compound, symmetry, system, method, remark, ΔE_sub [eV]
tetragonal Ir₂Te₄Zn, I4₁/amd, "Ga_Zn, substituted fraction x = 1/4", DFT (LDA), doubtful: it includes the strain energy of another functional's geometry, 0.14
monoclinic Br₄F₂Rb₂Ta, C2/m, "Cl_Br (site 2 of 2), substituted fraction x = 1/16", DFT (r2SCAN), -, -0.41
monoclinic PdSn₄, C2/m, "Sb_Sn (site 3 of 3), substituted fraction x = 1/24", DFT-PBEsol, -, 0.19
rhombohedral Al₂NiSr, R3̄m, "Pb_Al, substituted fraction x = 1/16", DFT-PBEsol, -, 0.29
monoclinic CNb₆P₂, C2/m, "Ti_Nb (14-fold site), substituted fraction x = 1/18", r2SCAN+SOC, -, -0.45
trigonal Al₃CoNiRu, P3m1, "Pb_Al (next to 6 Al, 3 Co, 2 Ni and 3 Ru), substituted fraction x = 1/18", DFT-PBEsol, doubtful: two programs disagree under PBEsol, 3.56
Cr23C6, Fm-3m, "Pb substituting for Cr (4-fold site), 1 in 23", DFT (LDA), doubtful: it includes the strain energy of another functional's geometry, 1.91
monoclinic Cu₈GaY₃, Cm, "Ag_Cu (site 2 of 4), substituted fraction x = 1/24", DFT (r2SCAN), -, 0.20
monoclinic Pb₅S₂Se₂Te, Cm, "In_Pb (next to 3 S and 3 Se), substituted fraction x = 1/15", optPBE-vdW, doubtful: it includes the strain energy of another functional's geometry, 0.69
tetragonal ordered Hg₀.₇₅Zn₀.₂₅Se, I4̄2m, "Tl_Hg (site 2 of 2), substituted fraction x = 1/12", DFT (r2SCAN), -, 0.31
orthorhombic BPSe₄, P222, "S_Se (site 1 of 2), substituted fraction x = 1/32", r2SCAN+D3(BJ)-ATM, doubtful: it includes the strain energy of another functional's geometry, -0.45
2H-GaS, -, "Sb_Ga, substituted fraction x = 1/16", PET-OMat-S (machine-learned potential), doubtful: it includes the strain energy of another functional's geometry, 2.37
Y5Sb3, P63/mcm, "Lu substituting for Y (15-fold site), 1 in 20", DFT-PBEsol, -, 0.36
cubic BC₄CuN₄, P4̄3m, "Ag_Cu, substituted fraction x = 1/4", PET-OMat-S (machine-learned potential), -, 0.82
wadsleyite (Mg2SiO4), Imma, "As substituting for Si, 1 in 4", rSCAN, doubtful: it includes the strain energy of another functional's geometry, 6.49
monoclinic Cl₄HgIn₂Pb, C2/m, "Sn_In, substituted fraction x = 1/6", AM05, -, 0.85
orthorhombic GeMgN₂, -, "Si_Ge, substituted fraction x = 1/8", hybrid DFT (HSE06), -, -2.41
cubic AgF₃, Im3̄, "Cl_F, substituted fraction x = 1/24", SevenNet-0 (machine-learned potential), doubtful, 1.20
triclinic ordered ReS₁.₅Te₀.₅, P1̄, "Cl_S (site 2 of 3), substituted fraction x = 1/18", MACE-MPA-0+D3(BJ) (machine-learned potential), -, 1.02
trigonal CrMo₂N₄Nb, P3m1, "O_N (next to 6 Mo), substituted fraction x = 1/16", DFT (LDA), doubtful: it includes the strain energy of another functional's geometry, -0.53
monoclinic Cd₃S₅Se₃Zn₅, Cm, "Br_Se (next to 2 Cd and 2 Zn), substituted fraction x = 1/6", DFT-PBEsol, -, 1.06
FeB4O7, Cmcm, "Mn substituting for Fe, 1 in 4", r2SCAN+rVV10, -, -1.71
hexagonal As₂Hf₆Mn, P6̄2m, "Si_As, substituted fraction x = 1/6", PET-OMat-S (machine-learned potential), -, 0.45
CoSn2, I4/mcm, "Pb substituting for Sn, 1 in 16", hybrid DFT (HSE06), -, 0.65